S segregant at the Ti-terminated Cu(111)/TiN(111) coincidence interface, one solute atom per 0.66 nm², matched at 4:3 surface cells, rotated by 30°, TiN strained by -2.4% and -2.4% / r²SCAN (remark: this method missed its lab check; an idealized interface, with no sites tried inside the TiN; the conductor would break within itself first) / solute-induced change in the work of separation per solute atom in the Rice-Wang model, solute on the Cu side after fracture (negative = embrittling) -1.05 eV / change in work of separation per unit area (solute on the Cu fracture surface) -0.25 J/m²
a-Al2O3 on a-InGa3Zn2O8, O atom (bonded to 1 H at 0.96 Å, 1 Ga at 1.85 Å and 1 Zn at 2.16 Å; bonded to the added H; 0.8 Å into the amorphous InGa3Zn2O8 from the interface) at interstitial H (charge +1; 0.7 Å into the amorphous InGa3Zn2O8 from the interface) in a stack / PBEsol ΔSCF on HSE06 geometries (remark: atoms' shifts narrowly missed their lab check; one small model of the interface; includes a wider rearrangement of the stack) / ΔBE (O 1s, same atom, with defect minus without) 1.37 eV / ΔEB^initial(O 1s) vs. the same atom without the defect 0.62 eV / O 1s chemical shift due to final-state effects, relative to the same atom in the defect-free system 0.75 eV
Si, La hopping between interstitial positions, path: the lowest for long-range travel, charge +3 / HSE (remark: a change of spin could lower the barrier; the same calculation in r2SCAN missed its lab check) / ΔVm (> 0 if the migration barrier rises under compression) 0.0 Å³ / rate of change of the diffusion barrier with equibiaxial tensile strain in the (001) plane, lowest value over orientations -48 meV/% / rate of change of the diffusion barrier with equibiaxial tensile strain in the (001) plane, highest value over orientations 24 meV/% / smallest signed change in migration barrier per unit tensile strain over all orientations, uniaxial stress along [110] -93 meV/% / (∂Em/∂ε)_max over orientations, uniaxial stress along [110], tension positive 53 meV/%
β-Si3N4(0001) with 6.0 OH and 6.0 NH per nm², etch step (*N)2(*NH)Si(OH) + H2O(g) → (*N)(*NH)Si(OH)2 + *NH (H2O breaking the Si-N back bond (to *N)), 1.50 nm² cell / r2SCAN+rVV10 (remark: the surface is metastable, as it has a lower form) / change in zero-point energy from the adsorbed reactant to the transition state -0.06 eV / ZPE(TS) − ZPE(separated reactants) 0.03 eV / ΔZPE for reactant adsorption 0.1 eV / zero-point vibrational energy (ZPVE) contribution to the reaction energy from isolated reactants to product 0.12 eV
amorphous HfO2 with 6.7 F per nm², reaction Hf* + 4 F* + 4 C2H6(g) → Hf vacancy + Hf(C2H5)4(g) + 4 HF(g) at a top Hf atom (originally bonded to 5 F and 1 O), 1.19 nm² cell / r2SCAN+rVV10 (remark: this method missed its lab check on which materials etch; one patch of a glass that a learned potential made; the surface is metastable, as it has a lower form) / net reaction energy per atom removed 14.47 eV
decomposition SiCH3* ⟶ CH3* + Si* over Si-terminated NiSi2(111) / optB88-vdW//rev-vdW-DF2 (remark: not checked against measurements) / reaction energy with each species adsorbed separately -0.52 eV
Ru (space group #194), freestanding 0.27 nm thick membrane with (11-20) surface orientation, made, 2 atomic layers / RPBE on rescaled r2SCAN geometries (remark: functionals differ widely on its moments) / maximum magnetic moment per atomic site 0.19 μ_B / net total of the atom-resolved magnetic moments (4-atom cell) 0.76 μ_B
NbSi2 (space group #180) / r2SCAN + defect scattering theory (remark: not checked against measurements; this defect holds the excess only below a site fraction of about 3e-04 at 400 °C) / Δρ0 per at.% excess Si, Nb-vacancy-compensated, dilute limit 113 μΩ·cm
polar orthorhombic (Pca21) ZrO2 with Ti on 6.25% of the cation sites, (001) film at -2% biaxial strain, one quasi-random Zr30Ti2O64 cell, single domain, axis 1 the long one and 3 along the polarization as counted from fluorite / r2SCAN+rVV10 (remark: not checked against measurements) / e33 -1.02 C/m² / e31 -1.23 C/m² / e32 -2.23 C/m² / e15 -0.14 C/m² / e24 0.90 C/m²
ligand redistribution WCl5(g) + Si2H6(g) → WHCl4(g) + SiH3SiH2Cl(g) / ωB97M-V//ωB97X-D3(BJ) (remark: not checked against measurements; strong spin-orbit coupling is left out) / activation enthalpy at 298 K relative to the separated reactants on the doublet surface 50.5 kJ/mol
Th at the Ir Σ11 (113) symmetric tilt GB with [1-10] tilt axis (fcc), one solute atom per 0.86 nm² / GGA-PBEsol (remark: only its sign in r2SCAN was checked against measurements) / Rice-Wang embrittlement energy per solute atom, signed negative for embrittlers and positive for cohesion enhancers, solute at its lowest-energy site on either fracture surface -3.71 eV
adsorbed NO on Ni/Si-terminated NiSi(111) / detailed balance with unit sticking on r2SCAN+rVV10//rev-vdW-DF2 (remark: the same calculation in rev-vdW-DF2 missed its lab check on binding energies) / log10(kd/s⁻¹) for desorption at 200 °C -13.9 / log10(kd/s⁻¹) for desorption at 300 °C -8.5 / log10(kd/s⁻¹) for desorption at 400 °C -4.7
gaseous Ir(CNMe), name: (methyl isocyanide)iridium / CCSD(T)//ωB97X-D3(BJ) (remark: not checked against measurements) / ionization energy without geometry relaxation 7.48 eV / adiabatic ionisation energy 7.42 eV
Σ11 (113)[1-10] symmetric tilt grain boundary of CaF2-structured CoSi2 with substitutional Ti on Si sites, 2.13 solute atoms per nm² / PBEsol + Landauer transport (remark: the same calculation in r2SCAN missed its lab check on pure metals' clean boundaries; may not be converged) / change in specific resistance relative to the clean grain boundary 0.7 fΩ m² / resistance-area product 2.57 fΩ m² / 1 − T̄ (T̄ = mean electron transmission probability) 67.6 % / areal Landauer conductance 0.2626 ×10¹⁵ S/m²
Si–H bond cleavage in the silicon cluster model SiH(SiH3)2-H by H2F3⁻ in aqueous solution, 3 further explicit waters, etchant at 1 mol/L, associative path / PBE0-D3(BJ)/SMD//B3LYP-D4 (remark: this method missed its lab check; the change with temperature is unreliable) / log10 of the reaction rate per bond in 1/s from the Eyring equation at 80 °C with 1 M etchant 0.5
CaSi2 (space group #166), 0.2 at.% excess Si / PBEsol + dilute-defect thermodynamics (remark: the same calculation in r2SCAN missed its lab check on diffusion in compounds) / Q_eff(V_Ca, ⟂ c, 300 °C) = E_f + Em 1.33 eV / Q_eff(V_Si, ⟂ c, 300 °C) = E_f + Em 1.55 eV / Q2V,eff (⟂ c, 300 °C), E_f,2V + Em,2V 2.37 eV / in-plane (basal) effective diffusion activation energy for interstitial Ca at 300 °C, sum of formation and migration energies 5.05 eV / in-plane (basal) effective diffusion activation energy for interstitial Si at 300 °C, sum of formation and migration energies 1.41 eV